crystal & symmetry & method & theoretical band gap [eV] \\
\hline
orthorhombic ordered CaTe₀.₂Se₀.₈ & Immm & TASK & 3.07 \\
monoclinic aluminum selenide Al₂Se₅ & C2/m & SCAN+rVV10 & 1.56 \\